[GGA-PBEsol] MoRu₂, thin film exposing the (0001) face, about 13 Å thick, with Fe for the outermost Ru: net magnetic moment = 0.8 μB/atom
[HSE06+D3(BJ)] Sb₂SSeTe (space group #12), 2D sheet, 1 layer: ionization energy = 5.4 eV
[r²SCAN] TiAu₂ (space group #139), substitutional Fe on the Ti site (FeTi), 1 in 9: substitution energy = 1.8 eV
[GGA-PBEsol] Y2IrRh (space group P4/mmm), neutral Ir-on-Rh antisite, 32-atom cell: density of states within about 0.4 eV of the Fermi level = 0.422 states/eV per atom